Calculated properties

r2SCAN+rVV10 predicts that an unsupported (112) nanosheet comprising 8 cationic layers of t-HfO2 (P42/nmc) (planes indexed using lattice constants 3.6, 3.6, 5.2 Å, after adsorption of 1 H2O on each face of the 36 Å² cell) (remark: not checked against measurements; it may have no barrier to the lower form; only metastable) has an E_rel with respect to the lowest minimum located for this film of 20 meV per cation.